First-principles data

Calculations on a regular C-C bond with added H and OH near the interface of SiO2 on the polar faces of 4H-SiC (model 4) (1.1 Å into the 4H-SiC from interface 1, the Si face, (0001), of 4H-SiC against SiO2) with hybrid DFT (HSE06) (remark: one site in one model; a lower structure may be missing; the defect moves or rebonds away from this site; a nearby site is lower; a lower state of another sort isn't counted; its depth differs with its charge; this method missed its lab check) yield a thermodynamic transition level ε(+2/+1) relative to the 4H-SiC valence band maximum of 0.93 eV.